With r²SCAN, we obtain for an O atom (bonded to 2 In and 1 Ga; 3.63 Å from the defect) at an O vacancy (charge +2; the missing O was bonded to 1 Ga and 2 Zn; nearest metals Zn at 2.6 Å, Zn at 2.8 Å, Zn at 2.9 Å, Ga at 2.9 Å and Ga at 3.5 Å) in amorphous InGaZnO4 (remark: not checked against measurements; a learned potential made the glass; without the cell's charged background, about 0.2 eV higher per unit of positive charge; with the core hole its sign may differ) an O 1s BE shift (initial state only) vs. mean O BE of the defect-free film of 0.06 eV and an initial-state chemical shift of the O 1s XPS binding energy from the same atom's defect-free value of 0.08 eV.